formula; case; method; remark; GaS CBM referenced to the vacuum level on the polar-layer side [eV]
van der Waals heterostructure of monolayer GaS on polar monolayer Ga2S3 (α-In2Se3 structure); 1×1 on 1×1, polar layer lattice-matched by strain and polarized toward GaS, contact on its tetrahedral side; r²SCAN+rVV10; not checked against measurements; -5.352